DFT results

## Ti₅TaRu₄ (P4/mmm, #123)
r2SCAN results
CIELAB lightness L*: 81
a* value: 0.00
b* coordinate in CIELAB colour space: -1
chroma C*: 1

## HfTiIn₂ (P4/mmm, #123)
r2SCAN results
Ti quadrupolar coupling constant CQ (absolute value): 17.3 MHz
highest-frequency Ti NQR line: 3.68 MHz
principal component of the electric field gradient at the indium site: -13.4 ×10²¹ V/m²
In-site field-gradient asymmetry parameter: 0.07
In quadrupolar coupling constant CQ (absolute value): 250 MHz
highest-frequency In NQR line: 41.6 MHz

## CrSbI₆ (C2, #5)
r2SCAN+U+rVV10 results
in-plane hole mass: 1.6 m_e
valence band DOS mass: 2.0 m_e
NV (300 K): 7.2e+19 cm^-3
E(VB) − E(VB−1) in the spin channel of the valence-band maximum: 0.47 eV
absolute energy difference between the majority- and minority-spin VBMs: 0.12 eV

## RbSb₂Se₄ (P1̄, #2)
r2SCAN+rVV10 results
C11: 30.4 GPa
C12: 13.0 GPa
C13: 16.5 GPa
C22: 53.3 GPa
C23: 18.1 GPa
C33: 37.4 GPa

## CrRhIr₂ (Ama2, #40), 193Ir Mössbauer spectrum
r2SCAN results
mean isomer shift δ with respect to metallic iridium: 0.74 mm/s

## Lu₅Ni₂In₄ (Pbam, #55)
r2SCAN results
number of 5d electrons per lutetium atom in filled states: 2.2
band center ε_5d − EF of occupied Lu states: -2.33 eV
number of 4f electrons per lutetium atom in filled states: 14
band center ε_4f − EF of occupied Lu states: -5.08 eV
number of 3d electrons per nickel atom in filled states: 8.9
band center ε_3d − EF of occupied Ni states: -2.01 eV

## ZnGa₆Al (Amm2, #38)
r2SCAN results
Zn 3d partial density of states at the Fermi level per eV per Zn atom: 0.011
Ga 4s partial density of states at the Fermi level per eV per Ga atom: 0.085
Ga 4p partial density of states at the Fermi level per eV per Ga atom: 0.23
Al 3p partial density of states at the Fermi level per eV per Al atom: 0.21

## TiIrPdGa (I-4m2)
r2SCAN results
CIELAB lightness L*: 77
a* value: 1
b* coordinate in CIELAB colour space: -4
chroma C*: 4

## In₂VBr₄ (Pbam, #55)
r2SCAN+U+rVV10 results
m(V): 2.57 μB

## defect chalcopyrite HgAl₂Te₄
r2SCAN+rVV10 results
computed direct band gap deformation potential ∂Eg,dir/∂ln V: -1.70 eV
bulk modulus: 33.6 GPa

## V₄Ni₁₅Cu (P4/mmm, #123)
r2SCAN results
net magnetization: 0.00 Bohr magnetons per atom

## RhIrCuGe (F4̄3m, #216)
r2SCAN results
real part of the dielectric function at 633 nm: -3.1
imaginary permittivity ε″ at 633 nm: 20

## MgGa₂Te₂Se₂ (P1, #1)
HSE06 results
computed minimum direct band gap: 2.50 eV
computed band gap with SOC: 2.33 eV
computed direct band gap with SOC: 2.33 eV

## La₃Pt₈Ga₃ (C2/m, #12)
r2SCAN results
avg. Bader vol. (La): 19.8 Å³
avg. Bader vol. (Pt): 22.0 Å³
avg. Bader vol. (Ga): 12.9 Å³

## Li2CuSb (F-43m)
r2SCAN results
DOS effective mass md* of the conduction band: 1.1 m_e
CB effective density of states at room temperature: 2.9e+19 cm^-3
energy separation between the two lowest conduction bands: 0.55 eV
effective mass of holes: 0.21 m_e
valence band DOS mass: 1.0 m_e
NV (300 K): 2.5e+19 cm^-3

## ScZn₃ (P6₃/mmc, #194)
r2SCAN results
formation energy from the elements: -0.33 eV per atom

## MnZnSn₄ (I4/mcm, #140)
r2SCAN results
modulus of rigidity (G): 17.6 GPa
elastic modulus: 47.5 GPa
Poisson's ratio σ: 0.35
crystal density: 7.38 g cm⁻³
bulk modulus: 53.2 GPa
AU: 1.8

## MgAl₂O₄ (Cm, #8)
r2SCAN results
avg. Bader vol. (Mg): 4.7 Å³
avg. Bader vol. (Al): 3.3 Å³
avg. Bader vol. (O): 13.6 Å³

## Y₃Mg₃Rh₂Ag (P6̄2m, #189)
r2SCAN results
formation energy from the elements: -0.52 eV per atom

## Mg₃V₂O₈ (Cmce, #64)
HSE06 results
computed band gap Eg: 4.96 eV
experiment: optical gap 3.85 eV (fundamental absorption boundary, optical absorption)

## BiB4O6(OH)3 (P-1)
HSE06 results
computed minimum direct band gap: 5.95 eV
computed band gap with SOC: 5.10 eV
computed direct band gap with SOC: 5.28 eV

## Sr₃CaAl₈ (R3m, #160)
r2SCAN results
principal component of the electric field gradient at the calcium site: 0.05 ×10²¹ V/m²
Ca-site field-gradient asymmetry parameter: 0.00
Ca quadrupolar coupling constant CQ (absolute value): 0.048 MHz
highest-frequency Ca NQR line: 0.010 MHz

## C8H5BrO4 (P-1)
r2SCAN+rVV10 results
C44: 15.3 GPa
C55: 22.8 GPa
C66: 11.4 GPa
C14: 8.0 GPa
C15: 18.0 GPa
C16: 4.9 GPa

## Ca3Cu8Ag (R3m)
r2SCAN results
CIELAB lightness L*: 82
a* value: 3
b* coordinate in CIELAB colour space: 7
chroma C*: 8

## LiLu2Ir (Fm-3m), 193Ir Mössbauer spectrum
r2SCAN results
Ir isomer shift δ (vs. Ir metal): 2.03 mm/s
Mössbauer quadrupole splitting of iridium: 0.00 mm/s

## K₂GaNpCl₆ (R3, #146)
r2SCAN+rVV10 results
net magnetization: 0.40 Bohr magnetons per atom

## MoFe2Ni (I-4m2)
r2SCAN results
wavelength of the reflectance dip: 600 nm
reflectivity at the bottom of the spectral dip: 57 %

## La₄YMg₂ (R3̄m, #166)
r2SCAN results
number of 5d electrons per lanthanum atom in filled states: 2.5
band center ε_5d − EF of occupied La states: -0.93 eV
number of 4f electrons per lanthanum atom in filled states: 0.1
band center ε_4f − EF of occupied La states: -0.56 eV
number of 4d electrons per yttrium atom in filled states: 2.0
band center ε_4d − EF of occupied Y states: -0.91 eV

## GaSn₄Sb₅ (R3m, #160)
r2SCAN+rVV10 results
cell volume per atom: 37.5 Å³/atom

## Li₃Sc₃GeSe₈ (R3̄m, #166)
HSE06 results
computed minimum direct band gap: 0.06 eV
computed band gap with SOC: 0.00 eV

## Cu₂FeInTe₄ (I4̄, #82)
r2SCAN+rVV10 results
net magnetization: 0.00 Bohr magnetons per atom

## CaCrIrO₆ (P3̄1c, #163)
r2SCAN results
number of 3d electrons per chromium atom in filled states: 3.9
band center ε_3d − E_VBM of occupied Cr states: -3.26 eV
number of 5d electrons per iridium atom in filled states: 6.1
band center ε_5d − E_VBM of occupied Ir states: -4.95 eV
number of 2p electrons per oxygen atom in filled states: 4.9
band center ε_2p − E_VBM of occupied O states: -3.67 eV